First-principles data

At the r²SCAN+rVV10 level, a P atom (bonded to 3 H, and to Hf of the surface) of intact adsorbed PH3 on bare m-HfO2(001) surface (adsorbed at an areal density of 0.95/nm²) (remark: the surface is metastable, as it has a lower form) shows a d_min(P–H) of 1.40 Å, a longest P-H bond distance of 1.41 Å, a P–Hf(surf) bond length of 2.83 Å and a vertical distance above the highest heavy atom of the adsorbate-free surface of 1.6 Å.